DFT results

LiY$_{2}$MoO$_{6}$ (space group P2$_{1}$/c, No. 14) by r²SCAN+U → formation energy from the elements -3.05 eV/atom
Li$_{8}$NpTe$_{6}$ (space group R-3, No. 148) by r²SCAN+rVV10 → CBM effective mass 7.90 m_e
UAc3Tl3S8 (space group R-3m) by r²SCAN+rVV10 → N$_{v}$ at 300 K 4.9e+19 cm⁻³, spacing between the uppermost valence band and the next one of like spin 0.25 eV, splitting between the highest spin-up and highest spin-down valence states 0.89 eV
Sr$_{2}$Ca$_{2}$Mg$_{3}$ (space group Cmmm, No. 65) by r2SCAN → lightness (L*) 80, CIE 1976 a* coordinate -1, CIELAB yellow-blue coordinate b* 2, chroma (C*$_{ab}$) 2
Ba$_{3}$Ag$_{4}$Zn$_{2}$ (space group C2/m, No. 12) by r2SCAN → real permittivity ε′ at 633 nm -9.1, imaginary permittivity ε″ at 633 nm 11
Sr$_{2}$Eu$_{2}$SnF$_{10}$ (space group I4/mmm, No. 139) by r2SCAN → abs(C$_{Q}$) for Eu 2.08 MHz, highest zero-field quadrupole resonance frequency of the Eu nuclei 0.623 MHz, electric field gradient (EFG) V$_{zz}$ at tin nuclei -3.72 ×10²¹ V/m², asymmetry parameter η of the Sn EFG tensor 0.00
RbAuZrS$_{3}$ (space group P2$_{1}$/m, No. 11) by r²SCAN+rVV10 shifted to the HSE06 gap → computed onset energy in excess of the band gap E$_{g}$ 0.04 eV, photon energy hν at the 10 per micron onset of direct absorption 0.72 eV, α at 589 nm (direct transitions only) 14 per μm, ideal PCE at 0.5 μm absorber thickness (direct transitions only) 16.0 %
RuRhPt6 (space group P4/mmm), 99Ru Mössbauer spectrum by r2SCAN → isomer shift (IS) at the Ru site relative to Ru metal -0.39 mm/s, Ru quadrupole interaction eQV_zz -0.08 mm/s, electric field gradient (EFG) V$_{zz}$ at ruthenium nuclei -1.07 ×10²¹ V/m², asymmetry parameter η of the Ru EFG tensor 0.96
Ba5NbN4F2 (space group Amm2) by r2SCAN → bulk elastic modulus 60 GPa
Li$_{2}$CoCrO$_{4}$ (space group P2/m, No. 10) by r²SCAN+U shifted to the HSE06 gap → refractive index n for 589 nm light polarised normal to (001) 2.05, RI at 589 nm (along b) 2.25, refractive index along the a axis at 589 nm 2.26
TlBi(SO$_{4}$)$_{2}$ (space group R-3, No. 148) by r2SCAN → electric field gradient (EFG) V$_{zz}$ at thallium nuclei 4.96 ×10²¹ V/m², asymmetry parameter η of the Tl EFG tensor 0.00, electric field gradient (EFG) V$_{zz}$ at bismuth nuclei -2.89 ×10²¹ V/m², asymmetry parameter η of the Bi EFG tensor 0.00, abs(C$_{Q}$) for Bi 29.5 MHz, highest zero-field quadrupole resonance frequency of the Bi nuclei 4.92 MHz
ScMnCu4 (space group F-43m) by r2SCAN → real permittivity ε′ at 633 nm -5.0, imaginary permittivity ε″ at 633 nm 18
ScInWO$_{6}$ (space group P-31c, No. 163) by HSE06 → computed direct gap E$_{g}$^dir 4.22 eV, computed E$_{g}$^SOC 4.02 eV, computed minimum direct band gap with spin-orbit coupling 4.20 eV
La$_{6}$CN$_{2}$ (space group C2/m, No. 12) by r²SCAN+rVV10 → ω$_{p}$ 2.59 eV, RMS Fermi velocity 3.63 ×10⁵ m/s, figure of merit ρ$_{0λ}$ 28.8 ×10⁻¹⁶ Ω m², minimum unscreened plasma frequency 1.91 eV, largest principal plasma frequency 2.92 eV, ρ × λ (best axis) 22.8 ×10⁻¹⁶ Ω m²
InTi4Te8 (space group R3m) by r²SCAN+rVV10 shifted to the HSE06 gap → RI at 589 nm (polarization ⊥ c) 3.48, real part of the refractive index for E ∥ c at 589 nm 3.42
Sr2Co2O5 (space group P4/mmm) by r²SCAN+U → ab-plane effective electron mass 0.72 m_e, m$_{e}$*[001] 1.0 m_e
AgFeF$_{5}$ (space group C2/c, No. 15) by r²SCAN+U → electric field gradient (EFG) V$_{zz}$ at silver nuclei -14.2 ×10²¹ V/m², asymmetry parameter η of the Ag EFG tensor 0.20, electric field gradient (EFG) V$_{zz}$ at iron nuclei 1.81 ×10²¹ V/m², asymmetry parameter η of the Fe EFG tensor 0.85
CoGe4 (space group I4/mmm) by r2SCAN → Im ε$_{inter}$ at ħω = 0.5 eV 60, Im ε$_{inter}$ at ħω = 0.75 eV 49, Im ε$_{inter}$ at ħω = 1 eV 49, Im ε$_{inter}$ at ħω = 1.25 eV 35, Im ε$_{inter}$ at ħω = 1.5 eV 24, Im ε$_{inter}$ at ħω = 2 eV 21
YCu$_{3}$Zn (space group I4mm, No. 107) by r2SCAN → real permittivity ε′ at 633 nm -13, imaginary permittivity ε″ at 633 nm 8.0
Mn5Nb(PO4)6 (space group P1) by HSE06 → computed direct gap E$_{g}$^dir 2.84 eV
La$_{4}$PdN (space group C2/c, No. 15) by r2SCAN → formation energy from the elements -0.71 eV/atom
BaAlF$_{5}$ (space group C2/c, No. 15) by r²SCAN with spin–orbit coupling → SOC-induced valence-band spin splitting 0.00 meV, valence-band spin-splitting coefficient α 0.00 eV Å, spin splitting of the conduction band 0.00 meV, spin-splitting coefficient α for conduction electrons 0.00 eV Å
Li$_{5}$Fe$_{5}$Si$_{7}$O$_{24}$ (space group P1, No. 1) by r²SCAN+U → bulk elastic modulus 54 GPa
GaVSe3 (space group Pnma) by r2SCAN → convex hull distance ΔE$_{hull}$ 18 meV per atom, atomisation energy per atom 3.85 eV/atom, density 4.90 g/cc